Simulation summary

cubic ZrV3C4 [Pm-3m], with the lattice vectors of ZrTa3C4 by DFT (PBEsol) -> average nearest-neighbor distance 2.245 angstrom, ⟨d⟩ from the V site to its 6 NNs 2.245 angstrom
monoclinic Mg2HgN2 [C2/m] by SevenNet-l3i5 (machine-learned potential) -> B0 77 GPa
trigonal CsLiZnF6 [P312] by PBEsol+U -> average DOS within approximately ±0.2 eV of the Fermi level 1.868 states/eV per atom
tetragonal In3Ge [I4/mmm], with the lattice vectors of In3Sn by DFT (PBEsol) -> mean carrier speed at the Fermi energy 10.23 10⁵ m/s, Drude plasma energy ħω_p averaged over directions 8.859 eV, Drude ħω_p (ab-plane component) 8.592 eV, intraband plasma frequency ωp (E ∥ c) 9.370 eV, direction-averaged ρλ 7.851 10⁻¹⁶ Ω m², in-plane ρ0 × λ (⊥ c) 8.178 10⁻¹⁶ Ω m²
orthorhombic Pt3PdSi2 [C222] by DFT (PBEsol) -> B0 218 GPa
orthorhombic MgHg2Se2Te [Imm2] by SCAN0 -> calculated bandgap energy 1.6 eV
trigonal ordered SnSe1.5Te0.5 [P3m1] by rVV10 -> enthalpy of formation -0.2 eV/atom
rhombohedral CdZnSeTe [R3m], with the lattice vectors of HgZnSeTe by PBE0 -> calculated bandgap energy 1.5 eV
CdGaAsS [R3m] by DFT (PBEsol) -> me* 0.04 mₑ
orthorhombic Cd2MgS2Te [Imm2] by HSE06 hybrid DFT -> volumetric mass density 4.415 g/cm3, average nearest-neighbor distance 2.538 angstrom, lattice constant a 4.286 angstrom, b 12.79 angstrom, lattice parameter c 6.048 angstrom, ⟨d⟩ from the Mg site to its 4 NNs 2.606 angstrom
trigonal YAlN2 [P3m1] by DFT (PBEsol) -> hole effective mass mh* harmonically averaged over directions 1.868 mₑ, GH 42.83 GPa, VRH-averaged elastic modulus E 116.5 GPa, elastic tensor component C11 201.1 GPa, elastic tensor component C12 92.30 GPa
orthorhombic HfSi2GeO8 [Cmm2] by r2SCAN meta-GGA -> calculated bandgap energy 3.5 eV
orthorhombic BaSrCdP2 [Cmc2_1], with the lattice vectors of BaSrZnP2 by mBEEF -> calculated minimum direct band gap 1.570 eV
NaCd2GaO4 [I-42m] by optB86b-vdW (remark: doubtful: it includes the strain energy of another functional's geometry) -> enthalpy of formation -1.6 eV/atom
tetragonal CdSnS2 [P4/mmm] by r2SCAN meta-GGA (remark: without LO-TO splitting) -> maximum zone-center phonon frequency (no LO-TO splitting) 189 cm⁻¹
rocksalt titanium(III) nitride [Fm-3m], shear strain of +1.2% between the [001] and [110] directions by PBEsol+DMFT -> maximum dynamically screened moment of a d shell in the paramagnetic state 0.100 μ_B, largest instantaneous d-shell magnetic moment 1.427 μ_B, quasiparticle mass enhancement 1.188